According to LDA, cubic CoY2Zn(110) (#225) (4.8 Å film) has a density of states within about 0.2 eV of the Fermi energy of 1.024 states/eV per atom. According to rev-vdW-DF2, tetragonal Al5P4Sb(100) (#82) (13.3 Å film) has an E_vac − E_VBM of 5.08 eV. At the SevenNet-0 (machine-learned potential) level, monoclinic GaIn5P6 (#5) shows a bulk modulus of 58 GPa. According to r2SCAN-L, rhombohedral AgI5Na4(11-20) (#166) (6.7 Å film) (remark: doubtful: it includes the strain energy of another functional's geometry) has a surface energy per unit area of 0.24 J/m². According to r²SCAN, a neutral palladium-site vacancy in rhombohedral Pd2Se3 (#167) (30-atom cell, Se-rich) (remark: doubtful: it includes the strain energy of another functional's geometry) has an E_f of 0.43 eV. According to GGA-PBEsol, molybdenum replacing manganese in tetragonal CdFe2Mn (#123) (1 in 8) (remark: doubtful) has a substitutional energy of 0.35 eV. At the GGA-PBEsol level, a (100) film of Ag5Al3 (about 9 Å thick ({103} on the underlying tetragonal axes), with Cu for the outermost Ag) shows a WF of 4.47 eV. At the MACE-MPA-0 (machine-learned potential) level, orthorhombic Al3Nb2Ru6Ti (#71) shows a G_VRH of 130.4 GPa, an E_Hill of 334.0 GPa, a Voigt-Reuss-Hill Poisson ratio ν_VRH of 0.281, a polycrystalline longitudinal sound velocity of 7.025 km s⁻¹, a polycrystalline transverse sound velocity of 3.877 km s⁻¹ and a ΘD (elastic) of 525.1 K. Measurements on AgCl (Fm-3m) find an ionisation energy of 6 eV (photoemission threshold). At the HISS level, the (11-20) surface of AgCl (R3m) (4.2 Å film) shows an E_vac − E_VBM of 7.46 eV. At the r2SCAN+SOC level, tetragonal GaIr2Zn(110) (#123) (8.5 Å film) shows a density of states within about 0.2 eV of the Fermi energy of 0.585 states/eV per atom. According to r²SCAN, a neutral iridium-on-yttrium antisite in cubic IrNiScY (#216) (32-atom cell) has a density of states within about 0.4 eV of the Fermi energy of 0.618 states/eV per atom. According to GGA-PBEsol, triclinic Ir2Y5 (#2) has a density of states within about 0.4 eV of the Fermi energy of 0.993 states/eV per atom.